When Ge0.5Si0.08S0.42 glass is calculated with r²SCAN+rVV10 (remark: a learned potential made the glass), the gravimetric density is 3.657 g/cm^3, the elastic modulus (E) is 43.1 GPa, the mean coordination number is 3.12, the average bond distance is 2.354 Å and the formation energy is -0.181 eV/atom.
We ran r²SCAN+rVV10 on Sb-S-Te glass (30 at.% S and 10 at.% Te, balance Sb) (remark: a learned potential made the glass) and found that its gravimetric density is 5.230 g/cm^3, its elastic modulus (E) is 24.9 GPa, its mean coordination number is 2.72, its average bond distance is 2.725 Å and its formation energy is -0.0386 eV/atom.
We ran r²SCAN+rVV10 on Ge0.11Si0.06Te0.39S0.44 glass (remark: a learned potential made the glass) and found that its gravimetric density is 3.967 g/cm^3, its elastic modulus (E) is 17.9 GPa, its mean coordination number is 2.41, its average bond distance is 2.410 Å and its formation energy is -0.148 eV/atom.
When Hf0.5Ti0.31Ta0.19O2.1 glass is calculated with r²SCAN+rVV10 (remark: a learned potential made the glass), the gravimetric density is 7.633 g/cm^3, the elastic modulus (E) is 122 GPa, the ⟨CN_cation⟩ is 6.05, the average bond distance is 2.033 Å and the formation energy is -3.45 eV/atom.